Calculated properties

- BaSr2SiO5 (#69): r²SCAN+D3(BJ) (remark: doubtful: the cell and its end members may not have kept one structure) mixing enthalpy with respect to I4/mcm Ba3SiO5 and I4/mcm Sr3SiO5 49.26 meV atom⁻¹